Q: What does HSE06-D3(BJ)//r2SCAN+rVV10 give for the etch reaction ZrF4(s) + 3 Hhfac(g) → ZrF(hfac)3(g) + 3 HF(g) of solid ZrF₄ (C2/c) (remark: only r2SCAN+rVV10 has a lab check's verdict)?
A: The total reaction energy per atom removed is 1.91 eV.

Task: estimate the HSE06-D3(BJ)//r2SCAN+rVV10 result for the reaction Al* + 3 F* + 2 Sn(acac)2(g) → AlF(acac)2(g) + 2 SnF(acac)(g) at the added Al atom (originally bonded to 5 F) on α-AlF3(01-12) with one added AlF3 unit (1.92 nm² cell) (remark: r2SCAN+rVV10 missed its lab check on which materials etch).
Answer: total reaction energy per atom removed 1.64 eV

Task: estimate the r2SCAN+rVV10 result for the reaction Al* + 3 HCl(g) + PMe3(g) → Al vacancy holding 3 H + AlCl3(PMe3)(g) at a top Al atom (originally bonded to 3 O) on a-Al₂O₃ surface, no adsorbates (surface unit cell of 1.11 nm²) (remark: not checked against measurements; one patch of a glass that a learned potential made).
Answer: total reaction energy per atom removed -3.78 eV

Task: estimate the ωB97M-V//r2SCAN+rVV10 result for the reaction Ni* + 2 Cl* + 2 CH4(g) → Ni vacancy + Ni(CH3)2(g) + 2 HCl(g) at a top Ni atom (originally bonded to 5 Cl) on NiCl₂(10-14) slab (surface unit cell of 1.44 nm²) (remark: r2SCAN+rVV10 missed its lab check on which materials etch; another spin state is close in energy).
Answer: total reaction energy per atom removed 7.27 eV

Q: What does HSE06-D3(BJ)//r2SCAN+rVV10 give for the etch reaction ZnCl2(s) + C2H6(g) → ZnCl(C2H5)(g) + HCl(g) of solid ZnCl₂ (Pna21) (remark: only r2SCAN+rVV10 has a lab check's verdict)?
A: The total reaction energy per atom removed is 3.08 eV.

Q: What does r2SCAN+rVV10 give for the reaction In* + 3 F* + 2 SiI4(g) → In vacancy + InFI2(g) + 2 SiFI3(g) at a top In atom (originally bonded to 3 O and 3 F) on fluorinated bixbyite In2O3(111), with 3.4 F per nm² (1.78 nm² cell) (remark: this method missed its lab check on which materials etch)?
A: The total reaction energy per atom removed is 3.50 eV.

Q: What does RPBE//r2SCAN+rVV10 give for the reaction Hf* + 4 F* + HBr(g) → Hf vacancy + HfF3Br(g) + HF(g) at a top Hf atom (originally bonded to already come out onto the surface, 6.3 Å from its site, and has 6 F) on surface-fluorinated monoclinic HfO₂(-111) (F coverage: 18.3 atoms/nm²) (reconstructed surface, 1.31 nm² cell) (remark: r2SCAN+rVV10 missed its lab check on which materials etch; the surface has many rebuilt forms, and lower ones may exist; the surface is metastable, as it has a lower form)?
A: The total reaction energy per atom removed is 1.26 eV.

Task: estimate the ωB97M-V//r2SCAN+rVV10 result for the reaction Ga* + 3 F* + 2 H(Me2amd)(g) → Ga vacancy + GaF(Me2amd)2(g) + 2 HF(g) (Me2amd = N,N'-dimethylacetamidinate) at a top Ga atom (originally bonded to 3 F and 2 O) on fluorinated β-Ga₂O₃(010), θ(F) = 11.6 nm⁻² (surface unit cell of 1.37 nm²) (remark: r2SCAN+rVV10 missed its lab check on which materials etch; the surface is metastable, as it has a lower form).
Answer: total reaction energy per atom removed 4.46 eV

Q: What does HSE06-D3(BJ)//r2SCAN+rVV10 give for the reaction Zn* + 2 F* + 2 C2H6(g) → Zn vacancy + Zn(C2H5)2(g) + 2 HF(g) at a top Zn atom (originally bonded to 4 F and 1 O) on fluorinated wurtzite ZnO(10-10) with 11.9 F/nm² (surface unit cell of 1.34 nm²) (remark: r2SCAN+rVV10 missed its lab check on which materials etch; the surface is metastable, as it has a lower form)?
A: The total reaction energy per atom removed is 4.46 eV.

Task: estimate the rev-vdW-DF2//r2SCAN+rVV10 result for the reaction Zr* + 4 F* + HCl(g) → Zr vacancy + ZrF3Cl(g) + HF(g) at a top Zr atom (originally bonded to 6 F) on β-ZrF₄ (-111) surface (surface unit cell of 1.80 nm²) (remark: r2SCAN+rVV10 missed its lab check on which materials etch).
Answer: total reaction energy per atom removed 2.25 eV

Q: What does HSE06-D3(BJ)//r2SCAN+rVV10 give for the reaction Hf* + 4 F* + SiI4(g) → HfF3I(g) + SiFI3(g) at the added Hf atom (originally bonded to 6 F) on HfF₄(100) slab with one more HfF₄ unit (surface unit cell of 1.52 nm²) (remark: r2SCAN+rVV10 missed its lab check on which materials etch)?
A: The total reaction energy per atom removed is 1.54 eV.